Computed values

According to DFT (r2SCAN), D022 VPt3 has a crystal density of 17.92 g/cm^3, an energy above the convex hull of competing phases of -17 meV per atom, an E_coh per atom of 5.95 eV/atom and a Fermi-level density of states of 0.72 per eV per atom.
At the the study of a defect (r²SCAN, against HSE06's band edges) level, a copper substitutional in gamma-orthorhombic B shows a defect formation energy at mid-gap under the most favorable growth conditions of 2.40 eV.
At the DFT (r2SCAN) level, tetragonal Nb7W [#139] shows a heat of formation of -0.01 eV/atom.
According to DFT (r2SCAN), hexagonal CaRh3Si2 [#191] has a crystal density of 6.97 g/cm^3, an energy above the convex hull of competing phases of 36 meV per atom, an E_coh per atom of 5.58 eV/atom and a Fermi-level density of states of 0.32 per eV per atom.